crystal & symmetry & system & functional & remark & ²⁹Si isotropic hyperfine coupling constant [MHz] & axial spin-dipolar term b of the ²⁹Si A-tensor (A∥ = a$_{iso}$ + 2b) [MHz] \\
\hline
diamond cubic Si & Fd-3m & Au on Si's site next to interstitial F, charge -1, spin 1/2, about Cs symmetry, nucleus: Si with 3 Si at 2.31 to 2.33 Å and 1 Au at 2.34 Å, 4.03 Å from the atom with the most spin, mean of 2 alike & DD-PBE0 on HSE06 geometries & sensitive to the k-mesh; the isotropic part lacks core polarization & -4.71 & -5.75 \\